With rev-vdW-DF2, we obtain for the reaction Rh(MeCp)(chd)* + O* → Rh(cyclo[C(CH2)CHCHCHCH])(chd)* + OH* on Rh(100) (chd: 1,3-cyclohexadiene) (remark: this method missed its lab check; an adsorbed state has a lower form, perhaps behind a barrier) an E$_a$ relative to separately adsorbed reactants of 0.73 eV.
With r2SCAN+rVV10//rev-vdW-DF2, we obtain for the surface reaction C$_6$H$_6$(ads) + O(ads) → cyclo[CCHCHCHCHCH](ads) + OH(ads) on Ir(100) (remark: the same calculation in rev-vdW-DF2 missed its lab check) an E$_a$ relative to separately adsorbed reactants of 1.11 eV.
Calculations on the reaction Ru(CH2CHCHCH2)(PhEt)* + O* → Ru(cyclo[C(CHCH3)CHCHCHCHCH])(CH2CHCHCH2)* + OH* on Ru(0001) precovered with 5.0 O per nm² (1.59 nm² cell, PhEt: ethylbenzene) with optB88-vdW//rev-vdW-DF2 (remark: the same calculation in rev-vdW-DF2 missed its lab check on clean surfaces' barriers; a pose with a barely broken bond is lower; an adsorbed state may be short-lived) yield an E$_a$ relative to separately adsorbed reactants of 1.03 eV.
With optB88-vdW//rev-vdW-DF2, we obtain for the reaction Mo(CH2CHCH2)Cp(CO)2* + O* → Mo(CH2CHCH2)(CO)2* + cyclo[CH(O)CHCHCHCH]* on Mo(321) (remark: the same calculation in rev-vdW-DF2 missed its lab check; an adsorbate's ring lies on the surface, and has nearly left its metal; the barrier may be far too high, as the path may not begin at the reactant's lowest pose; only an estimate, as no saddle converged) an E$_a$ relative to separately adsorbed reactants of 2.43 eV.